{"compound": "Pd2CuAl3", "space_group": "P-3m1", "method": "r2SCAN meta-GGA", "wavelength (dip in reflectance) [nm]": 620, "reflectance (dip in reflectance) [%]": 43}
{"compound": "LaAlSi", "space_group": "I-4m2", "method": "r2SCAN meta-GGA", "wavelength (dip in reflectance) [nm]": 470, "reflectance (dip in reflectance) [%]": 43}
{"compound": "Sc3Ru3Ge2Si", "space_group": "P-62m", "method": "r2SCAN meta-GGA", "wavelength (dip in reflectance) [nm]": 520, "reflectance (dip in reflectance) [%]": 47}
{"compound": "Ti3Zn", "space_group": "I4/mmm", "method": "r2SCAN meta-GGA", "wavelength (dip in reflectance) [nm]": 460, "reflectance (dip in reflectance) [%]": 53}
{"compound": "Co2MoAl", "space_group": "P4/mmm", "method": "r2SCAN meta-GGA", "wavelength (dip in reflectance) [nm]": 530, "reflectance (dip in reflectance) [%]": 52}
{"compound": "NpRu2RhB2", "space_group": "Cmmm", "method": "r2SCAN meta-GGA", "wavelength (dip in reflectance) [nm]": 460, "reflectance (dip in reflectance) [%]": 48}
{"compound": "La5IrAu2", "space_group": "Pbam", "method": "r2SCAN meta-GGA", "wavelength (dip in reflectance) [nm]": 420, "reflectance (dip in reflectance) [%]": 34}
{"compound": "La2PdAs", "space_group": "Cmcm", "method": "r2SCAN+rVV10", "wavelength (dip in reflectance) [nm]": 480, "reflectance (dip in reflectance) [%]": 36}
{"compound": "Co5Ni3", "space_group": "Cmmm", "method": "r2SCAN meta-GGA", "wavelength (dip in reflectance) [nm]": 520, "reflectance (dip in reflectance) [%]": 59}
{"compound": "Mg6PdIn5", "space_group": "Cmmm", "method": "r2SCAN meta-GGA", "wavelength (dip in reflectance) [nm]": 650, "reflectance (dip in reflectance) [%]": 74}
{"compound": "Ag2GaS3", "space_group": "Imm2", "method": "r2SCAN meta-GGA", "wavelength (dip in reflectance) [nm]": 700, "reflectance (dip in reflectance) [%]": 9}
{"compound": "Sc2Pd4GaAl", "space_group": "P-3m1", "method": "r2SCAN meta-GGA", "wavelength (dip in reflectance) [nm]": 560, "reflectance (dip in reflectance) [%]": 35}
{"compound": "Ta2Ni3Ir3", "space_group": "Pmmm", "method": "r2SCAN meta-GGA", "wavelength (dip in reflectance) [nm]": 400, "reflectance (dip in reflectance) [%]": 57}
{"compound": "AgAl7", "space_group": "P-1", "method": "r2SCAN meta-GGA", "wavelength (dip in reflectance) [nm]": 670, "reflectance (dip in reflectance) [%]": 82}
{"compound": "AuIn2Te4", "space_group": "P3m1", "method": "r2SCAN+rVV10", "wavelength (dip in reflectance) [nm]": 700, "reflectance (dip in reflectance) [%]": 28}
{"compound": "TbHg", "space_group": "Pm-3m", "method": "r2SCAN meta-GGA", "wavelength (dip in reflectance) [nm]": 630, "reflectance (dip in reflectance) [%]": 48}
{"compound": "Ba3Rh2O7", "space_group": "I4/mmm", "method": "r2SCAN meta-GGA", "wavelength (dip in reflectance) [nm]": 420, "reflectance (dip in reflectance) [%]": 11}
{"compound": "Ir2FeAl", "space_group": "Fm-3m", "method": "r2SCAN meta-GGA", "wavelength (dip in reflectance) [nm]": 410, "reflectance (dip in reflectance) [%]": 52}
{"compound": "BaRhIrZn", "space_group": "R3m", "method": "r2SCAN meta-GGA", "wavelength (dip in reflectance) [nm]": 410, "reflectance (dip in reflectance) [%]": 43}
{"compound": "TaNb", "space_group": "Pm-3m", "method": "r2SCAN meta-GGA", "wavelength (dip in reflectance) [nm]": 570, "reflectance (dip in reflectance) [%]": 43}
{"compound": "YMg2In", "space_group": "P4/mmm", "method": "r2SCAN meta-GGA", "wavelength (dip in reflectance) [nm]": 610, "reflectance (dip in reflectance) [%]": 52}
{"compound": "Y3ZrIr8", "space_group": "R3m", "method": "r2SCAN meta-GGA", "wavelength (dip in reflectance) [nm]": 550, "reflectance (dip in reflectance) [%]": 64}
{"compound": "Sc2InGa2", "space_group": "P4/mbm", "method": "r2SCAN meta-GGA", "wavelength (dip in reflectance) [nm]": 580, "reflectance (dip in reflectance) [%]": 48}
{"compound": "Y6GeS5", "space_group": "C2/m", "method": "r2SCAN meta-GGA", "wavelength (dip in reflectance) [nm]": 610, "reflectance (dip in reflectance) [%]": 13}